DFT results

formula	system	functional	remark	¹³⁹La isotropic hyperfine coupling constant [MHz]	anisotropic HF constant b of ¹³⁹La (defined by A∥ = a + 2b) [MHz]
A-type La2O3	complex of substitutional nitrogen on the oxygen site and substitutional nitrogen on the oxygen site, charge -1, spin 1/2, on the O site with 6 La at a mean 2.73 Å and the O site with 4 La at a mean 2.39 Å, about Cs symmetry, nucleus: La with 6 O at 2.35 to 2.74 Å and 1 N at 2.74 Å, 2.74 Å from the atom with the most spin, mean of 2 alike	PBEsol on HSE06 geometries	this charge is never the stable one; the isotropic part lacks core polarization	10.9	13.3